## TiVSi (space group P4/nmm, No. 129)
DFT-r2SCAN results
lowest optical phonon frequency at Γ (imaginary shown as negative): 168.1 1/cm